Calculated properties

Na₂CdSTe (P3m1, #156) / PET-OMat-S (machine-learned potential) / elastic stiffness c44: 10.81 GPa / Poisson's ratio (Voigt–Reuss–Hill average): 0.297 / longitudinal wave speed cL in a polycrystal: 3.246 km s⁻¹ / polycrystalline shear wave velocity: 1.744 km s⁻¹ / θD^el: 192.9 K
HfZrN₂O (I4mm, #107) / r2SCAN / cell volume per atom: 17.5 Å^3/atom
Co5Cu2 (P3m1), Pt substituting for Co (site 10 of 10), 10% Pt / HSE06 / mean density of states in a window of roughly ±0.4 eV centred on EF: 0.315 states/eV per atom / spin polarization near the Fermi level: -29.53 % / total spin moment per cell: 16.73 μ_B / maximum atom-resolved spin moment: 2.097 μ_B
RuNi₄Si₁₀ (C2/m, #12), substitutional Pd impurity at the Ni site (site 2 of 2), 1 in every 12 substituted / r2SCAN / energy of substitution: 0.67 eV